Computed values

Q: What does HSE06 give for a hydrogen–copper defect pair (H$_{\mathrm{i}}$–Cu$_{\mathrm{Ga}}$) in GaAs (gallium monoarsenide) (spin magnetic moments of 1 and 0 μB in charge states 0 and -1, respectively) (remark: such energies were too low in their lab check)?
A: The photon energy of vertical emission on electron capture at charge 0, if radiative is 1.07 eV and the vertical photoionization energy for hole emission from charge state 0 is 0.28 eV.

Q: What does HISS give for interstitial carbon (C$_{\mathrm{i}}$) in 3C-carborundum (spin magnetic moments of 1 and 2 μB in charge states +1 and 0, respectively) (remark: a lower electronic state was found; the spin is unsure; such values missed their lab check)?
A: The photon energy of vertical emission on electron capture at charge +1, if radiative is 0.23 eV, the E$_{opt}$ (vertical), electron photoionization to the conduction band from charge 0 is 1.44 eV, the E$_{em}$^vert (h⁺ capture, initial q = 0) is 1.31 eV and the vertical photoionization energy for hole emission from charge state +1 is 2.53 eV.

Task: estimate the r²SCAN result for La on Al's site next to a vacancy of O in α-Al2O3 (space group R-3c) (net spin 0 μB at charge +2 and 1 μB at charge +1, in a metastable form at charge +2) (remark: such energies were too low in their lab check).
Answer: photon energy of vertical emission on electron capture at charge +2, if radiative 2.64 eV, E$_{opt}$ (vertical), electron photoionization to the conduction band from charge +1 5.50 eV, E$_{em}$^vert (h⁺ capture, initial q = +1) 1.66 eV and vertical photoionization energy for hole emission from charge state +2 4.51 eV

Q: What does HISS give for S on O's site next to a vacancy of O in monoclinic HfO2 (space group P21/c) (on the O site with 3 Hf neighbours at a mean 2.08 Å and the O site with 3 Hf neighbours at a mean 2.08 Å, net spin 1 μB at charge +3 and 0 μB at charge +2, in a metastable form at charge +2) (remark: it has rearranged away from the named sites; one charge is never the lowest (negative U); such values missed their lab check)?
A: The photon energy of vertical emission on electron capture at charge +3, if radiative is 3.60 eV and the E$_{opt}$ (vertical), electron photoionization to the conduction band from charge +2 is 6.12 eV.

Task: estimate the HISS result for a cadmium–cadmium defect pair (Cd$_{\mathrm{Ga}}$–Cd$_{\mathrm{Ga}}$) in GaN (gallium mononitride) (spin magnetic moments of 2 and 1 μB in charge states 0 and -1, respectively) (remark: such values missed their lab check).
Answer: photon energy of vertical emission on electron capture at charge 0, if radiative 2.82 eV, E$_{opt}$ (vertical), electron photoionization to the conduction band from charge -1 3.91 eV, E$_{em}$^vert (h⁺ capture, initial q = -1) 0.15 eV and vertical photoionization energy for hole emission from charge state 0 1.24 eV

Task: estimate the HISS result for Hg on Ti's site in tetragonal SrTiO3 (space group I4/mcm) (net spin 1 μB at charge -1 and 0 μB at charge -2) (remark: one charge is never the lowest (negative U); depends on the cell's size; may include a distortion of the host itself; such values missed their lab check).
Answer: photon energy of vertical emission on electron capture at charge -1, if radiative 1.49 eV, E$_{opt}$ (vertical), electron photoionization to the conduction band from charge -2 3.85 eV, E$_{em}$^vert (h⁺ capture, initial q = -2) 0.21 eV and vertical photoionization energy for hole emission from charge state -1 2.56 eV

Q: What does HISS give for a hydrogen–tungsten defect pair (H$_{\mathrm{i}}$–W$_{\mathrm{Hf}}$) in HfZrO$_4$ (hafnium zirconate) (space group Pc) (spin magnetic moments of 0 and 1 μB in charge states +3 and +2, respectively) (remark: the pair isn't bound at some charges; such values missed their lab check)?
A: The photon energy of vertical emission on electron capture at charge +3, if radiative is 2.15 eV and the E$_{opt}$ (vertical), electron photoionization to the conduction band from charge +2 is 4.32 eV.

Q: What does DD-r²SCAN give for a vacancy of S in zinc-blende ZnS (space group F-43m) (net spin 0 μB at charge +2 and 1 μB at charge +1) (remark: one charge is never the lowest (negative U); such values missed their lab check)?
A: The photon energy of vertical emission on electron capture at charge +2, if radiative is 0.69 eV, the E$_{opt}$ (vertical), electron photoionization to the conduction band from charge +1 is 2.74 eV, the E$_{em}$^vert (h⁺ capture, initial q = +1) is 1.20 eV and the vertical photoionization energy for hole emission from charge state +2 is 3.24 eV.

Q: What does HISS give for tantalum at the zirconium position (Ta$_{\mathrm{Zr}}$) in monoclinic zirconium(IV) oxide (space group P2$_1$/c) (spin magnetic moments of 0 and 1 μB in charge states +1 and 0, respectively) (remark: such values missed their lab check)?
A: The photon energy of vertical emission on electron capture at charge +1, if radiative is 0.11 eV and the E$_{opt}$ (vertical), electron photoionization to the conduction band from charge 0 is 1.97 eV.

Q: What does r²SCAN give for Cr on Al's site in zinc-blende AlAs (space group F-43m) (net spin 3 μB at charge 0 and 4 μB at charge -1) (remark: such energies were too low in their lab check)?
A: The photon energy of vertical emission on electron capture at charge 0, if radiative is 0.59 eV, the E$_{opt}$ (vertical), electron photoionization to the conduction band from charge -1 is 0.94 eV, the E$_{em}$^vert (h⁺ capture, initial q = -1) is 0.87 eV and the vertical photoionization energy for hole emission from charge state 0 is 1.22 eV.

Q: What does HSE06 give for zirconium at the yttrium position (Zr$_{\mathrm{Y}}$) in cubic yttrium sesquioxide (yttrium site having 6 oxygen neighbours, mean distance 2.28 Å, excess of spin-up over spin-down worth 0 μB at charge +1 and 1 μB at charge 0, charge +1 relaxed to a metastable form) (remark: the host also self-traps holes; such energies were too low in their lab check)?
A: The E$_{em}$^vert (h⁺ capture, initial q = 0) is 3.82 eV.

Q: What does DD-r²SCAN give for a vacancy–gallium defect pair (V$_{\mathrm{Ge}}$–Ga$_{\mathrm{Si}}$) in zinc-blende SiGe (ordered-alloy cell, N↑ − N↓ equivalent to 0 μB with defect charge +1 and 1 μB with defect charge 0) (remark: the same atoms are lower as another defect; such values missed their lab check)?
A: The photon energy of vertical emission on electron capture at charge +1, if radiative is 0.93 eV and the vertical photoionization energy for hole emission from charge state +1 is 0.17 eV.

Q: What does HSE06 give for interstitial phosphorus (P$_{\mathrm{i}}$) in GaP (gallium monophosphide) (total magnetization (μB): 0 for q = +1, 1 for q = 0, metastable minimum for q = +1) (remark: such energies were too low in their lab check)?
A: The photon energy of vertical emission on electron capture at charge +1, if radiative is 1.55 eV, the E$_{opt}$ (vertical), electron photoionization to the conduction band from charge 0 is 2.06 eV, the E$_{em}$^vert (h⁺ capture, initial q = 0) is 0.20 eV and the vertical photoionization energy for hole emission from charge state +1 is 0.71 eV.

Task: estimate the DD-r²SCAN result for Hf on In's site next to a vacancy of Ga in InGaZnO4 (space group P2/m) (with its cations ordered, on the In site with 6 O neighbours at a mean 2.19 Å, net spin 0 μB at charge +2 and 1 μB at charge +1, in a metastable form at charge +2 and +1) (remark: the same atoms are lower as another defect; the spin is unsure; may be a broken-symmetry spin state; such values missed their lab check).
Answer: photon energy of vertical emission on electron capture at charge +2, if radiative 1.36 eV, E$_{opt}$ (vertical), electron photoionization to the conduction band from charge +1 3.80 eV, E$_{em}$^vert (h⁺ capture, initial q = +1) 0.28 eV and vertical photoionization energy for hole emission from charge state +2 2.73 eV

Task: estimate the DD-r²SCAN result for a vacancy–magnesium defect pair (V$_{\mathrm{Al}}$–Mg$_{\mathrm{Al}}$) in AlN (aluminium nitride) (total magnetization (μB): 2 for q = +2, 1 for q = +1, metastable minimum for q = +1) (remark: the same atoms are lower as another defect; one charge is never the lowest (negative U); such values missed their lab check).
Answer: photon energy of vertical emission on electron capture at charge +2, if radiative 4.40 eV, E$_{opt}$ (vertical), electron photoionization to the conduction band from charge +1 6.08 eV, E$_{em}$^vert (h⁺ capture, initial q = +1) 0.56 eV and vertical photoionization energy for hole emission from charge state +2 2.25 eV

Q: What does HSE06 give for an oxygen-vacancy complex (V$_{\mathrm{C}}$–O$_{\mathrm{C}}$) in cubic diamond (carbon) (spin magnetic moments of 3 and 2 μB in charge states -1 and -2, respectively) (remark: the spin is unsure; a lower electronic state was found; such energies were too low in their lab check)?
A: The photon energy of vertical emission on electron capture at charge -1, if radiative is 0.15 eV, the E$_{opt}$ (vertical), electron photoionization to the conduction band from charge -2 is 0.68 eV, the E$_{em}$^vert (h⁺ capture, initial q = -2) is 4.62 eV and the vertical photoionization energy for hole emission from charge state -1 is 5.14 eV.

Task: estimate the DD-r²SCAN result for a vacancy–calcium defect pair (V$_{\mathrm{Ga}}$–Ca$_{\mathrm{Ga}}$) in beta-gallium sesquioxide (space group C2/m) (Ga sites: CN = 4 to O, d$_{avg}$ = 1.84 Å, and CN = 6 to O, d$_{avg}$ = 2.00 Å, M = 2 μB (q = 0), 1 μB (q = -1)) (remark: the same atoms are lower as another defect; such values missed their lab check).
Answer: photon energy of vertical emission on electron capture at charge 0, if radiative 1.61 eV and E$_{opt}$ (vertical), electron photoionization to the conduction band from charge -1 4.32 eV

Task: estimate the DD-r²SCAN result for an antimony–sulfur defect pair (Sb$_{\mathrm{Si}}$–S$_{\mathrm{Si}}$) in Si (elemental silicon) (spin magnetic moments of 0 and 1 μB in charge states +1 and 0, respectively) (remark: it has rearranged away from the named sites; such values missed their lab check).
Answer: photon energy of vertical emission on electron capture at charge +1, if radiative 0.11 eV, E$_{opt}$ (vertical), electron photoionization to the conduction band from charge 0 0.18 eV, E$_{em}$^vert (h⁺ capture, initial q = 0) 0.97 eV and vertical photoionization energy for hole emission from charge state +1 1.04 eV

Task: estimate the HISS result for ruthenium at the cadmium position (Ru$_{\mathrm{Cd}}$) in CdTe (cadmium(II) telluride) (total magnetization (μB): 1 for q = +1, 2 for q = 0, metastable minimum for q = 0) (remark: a lower electronic state was found; such values missed their lab check).
Answer: photon energy of vertical emission on electron capture at charge +1, if radiative 1.05 eV, E$_{opt}$ (vertical), electron photoionization to the conduction band from charge 0 1.73 eV, E$_{em}$^vert (h⁺ capture, initial q = 0) 0.12 eV and vertical photoionization energy for hole emission from charge state +1 0.80 eV

Task: estimate the HISS result for a vacancy–hafnium defect pair (V$_{\mathrm{N}}$–Hf$_{\mathrm{Si}}$) in β-trisilicon tetranitride (at the N site with 3 Si neighbors (average distance 1.73 Å), spin moment 1 μB in the +2 charge state and 0 μB in the +1 charge state) (remark: one charge is never the lowest (negative U); such values missed their lab check).
Answer: photon energy of vertical emission on electron capture at charge +2, if radiative 4.23 eV and vertical photoionization energy for hole emission from charge state +2 2.40 eV

Q: What does DD-r²SCAN give for C on Si's site next to interstitial H in alpha-quartz SiO2 (space group P3221) (net spin 0 μB at charge +1 and 1 μB at charge 0, in a metastable form at charge 0) (remark: one charge is never the lowest (negative U); such values missed their lab check)?
A: The photon energy of vertical emission on electron capture at charge +1, if radiative is 1.66 eV, the E$_{opt}$ (vertical), electron photoionization to the conduction band from charge 0 is 6.85 eV, the E$_{em}$^vert (h⁺ capture, initial q = 0) is 3.73 eV and the vertical photoionization energy for hole emission from charge state +1 is 8.92 eV.

Task: estimate the HISS result for the tellurium vacancy (V$_{\mathrm{Te}}$) in ZnTe (zinc telluride) (spin magnetic moments of 0 and 1 μB in charge states +2 and +1, respectively) (remark: one charge is never the lowest (negative U); such values missed their lab check).
Answer: photon energy of vertical emission on electron capture at charge +2, if radiative 0.28 eV, E$_{opt}$ (vertical), electron photoionization to the conduction band from charge +1 1.83 eV, E$_{em}$^vert (h⁺ capture, initial q = +1) 0.80 eV and vertical photoionization energy for hole emission from charge state +2 2.35 eV

Q: What does HISS give for phosphorus on the indium site (P$_{\mathrm{In}}$) in InP (indium monophosphide) (spin magnetic moments of 0 and 1 μB in charge states +2 and +1, respectively) (remark: such values missed their lab check)?
A: The photon energy of vertical emission on electron capture at charge +2, if radiative is 0.19 eV, the E$_{opt}$ (vertical), electron photoionization to the conduction band from charge +1 is 1.32 eV, the E$_{em}$^vert (h⁺ capture, initial q = +1) is 0.41 eV and the vertical photoionization energy for hole emission from charge state +2 is 1.54 eV.

Task: estimate the DD-r²SCAN result for nickel at the boron position (Ni$_{\mathrm{B}}$) in cubic boron nitride (spin magnetic moments of 3 and 2 μB in charge states 0 and -1, respectively) (remark: such values missed their lab check).
Answer: photon energy of vertical emission on electron capture at charge 0, if radiative 3.17 eV, E$_{opt}$ (vertical), electron photoionization to the conduction band from charge -1 4.16 eV, E$_{em}$^vert (h⁺ capture, initial q = -1) 2.52 eV and vertical photoionization energy for hole emission from charge state 0 3.51 eV

Q: What does HSE06 give for Sr on La's site in hexagonal La2O3 (space group P-3m1) (net spin 2 μB at charge +1 and 1 μB at charge 0) (remark: the same atoms are lower as another defect; such energies were too low in their lab check)?
A: The photon energy of vertical emission on electron capture at charge +1, if radiative is 3.75 eV.

Task: estimate the DD-r²SCAN result for a vacancy–magnesium defect pair (V$_{\mathrm{O}}$–Mg$_{\mathrm{Zn}}$) in ZnO (zinc monoxide) (spin magnetic moments of 1 and 0 μB in charge states +1 and 0, respectively) (remark: one charge is never the lowest (negative U); the pair isn't bound at some charges; such values missed their lab check).
Answer: photon energy of vertical emission on electron capture at charge +1, if radiative 0.12 eV, E$_{opt}$ (vertical), electron photoionization to the conduction band from charge 0 2.49 eV, E$_{em}$^vert (h⁺ capture, initial q = 0) 0.86 eV and vertical photoionization energy for hole emission from charge state +1 3.23 eV

Q: What does r²SCAN give for vanadium at the gallium position in GaSb (gallium(III) antimonide) (spin magnetic moments of 2 and 3 μB in charge states 0 and -1, respectively) (remark: one charge would lose its carrier to a band; such energies were too low in their lab check)?
A: The E$_{em}$^vert (h⁺ capture, initial q = -1) is 0.39 eV.